Simulation summary

According to DFT (r2SCAN), AlAuTe2 (I-42d, tetragonal) has a volume per atom of 30.0 Å³ per atom.

At the rev-vdW-DF2 level, iron(III) tantalate (FeTaO4) (F222, orthorhombic) shows a largest atomic spin magnetic moment of 3.687 Bohr magnetons. When FeTaO4 (P42/mnm) is measured, the ordered moment is 2.96 μB (for Fe, 77 K).

According to MACE-MPA-0 (machine-learned potential), BaCuGaZn2 (Imm2, orthorhombic) has a bulk modulus B of 40 GPa.

At the DFT (r2SCAN) level, Zr2Ru3Sn (P-3m1) shows a calculated Eg^dir of 0.288 eV.